DFT results

| compound | space group | case | theory | remark | E$_{ads}$^RPA(CO) [eV] |
|---|---|---|---|---|---|
| hexagonal TiS (titanium sulfide) | P$\bar{6}$m2 | (10$\bar{1}$1) slab | RPA, on RPBE's structures | - | -1.59 |
| Ta2NbPd3 | Pmma | (100) surface | RPA, on RPBE's structures | - | -1.76 |
| B19 MoPt (100) surface | - | sites: 1 | RPA, on RPBE's structures | - | -1.37 |
| orthorhombic La-Rh-Al compound LaRh$_2$Al$_3$ (100) surface | Cmcm | - | RPA, on RPBE's structures | - | -2.30 |
| hexagonal Mg$_2$Co$_3$Si (magnesium cobalt silicide) | P6$_3$/mmc | (0001) slab, sites: 2 | RPA, on RPBE's structures | - | -1.11 |
| KCuO | I4/mmm | (110) surface, sites: 1 | RPA, on RPBE's structures | relaxed again to a volume 9% larger than its try's | 0.05 |
| cubic YB$_6$ (yttrium boride) | Pm$\bar{3}$m | (100) slab, sites: 2 | RPA, on RPBE's structures | - | -2.15 |
| YZr2Sn | Cmcm | (010) surface | RPA, on RPBE's structures | - | -0.63 |
| hexagonal Sr-Cu compound SrCu (0001) surface | P6$_3$/mmc | - | RPA, on RPBE's structures | - | -0.35 |
| monoclinic Y$_2$RhGe (yttrium rhodium germanide) | P2$_1$/m | (001) slab | RPA, on RPBE's structures | - | -1.39 |
| monoclinic Ti$_2$W$_2$C$_3$ (titanium tungsten carbide) | C2/m | (31$\bar{1}$) slab | RPA, on RPBE's structures | - | -1.58 |
| cubic Hf-Rh compound HfRh (110) surface | Pm$\bar{3}$m | - | RPA, on RPBE's structures | - | -1.22 |